According to DD-PBE0, an interstitial O2 molecule in amorphous In-Zn oxide (In:Zn = 2:1) (remark: a learned potential made the glass; not checked against measurements, and a related check on crystals missed) has a standard deviation across sites adjacent to voids of the effective correlation energy U of 0.42 eV.